First-principles data

formula, symmetry, system, method, result
Y₈Si₃Te₃Se, R-3m, -, r2SCAN, lattice parameter a 8.374 Å; unit-cell edge length c 20.91 Å
magnesium manganese gallium nitride (Mg₂MnGaN₄), Pmn2₁, "neutral gallium antisite on the manganese site (Ga_Mn), 32-atom cell, from the pure elements", SevenNet-0 (machine-learned potential), formation energy 0.50 eV
tantalum vanadium oxide (Ta₂VO₆), P-31m, "(11-20) facet, 10.3 Å film", HSE12s, IP 5.76 eV
LaYRu2Pb2Si2, P-1, -, r2SCAN, electronic DOS in a window of about ±0.4 eV centered on the Fermi energy 0.397 states/eV per atom; alloy formation enthalpy from the P21/m parent compounds LaRuPbSi and YRuPbSi 8.278 meV/atom
Cs2CuAuI6, I4/mmm, "(100) surface, 8.1 Å film", HSE06, IP 6.55 eV
silver aluminum telluride (AgAlTe₂), I-42d, "rhenium-for-silver substitution (Re_Ag), 1 in 8", r2SCAN, calculated E_LUMO − E_HOMO 0.184 eV
BaCoGa₆ intermetallic, P4/mmm, "ruthenium-for-cobalt substitution (Ru_Co), 1 in 4", PBEsol, electronic DOS in a window of about ±0.4 eV centered on the Fermi energy 0.491 states/eV per atom
Zr2BiAs, P63/mmc, "Sb substituting for Bi, 1 in 8", r2SCAN, substitution energy E_sub -0.66 eV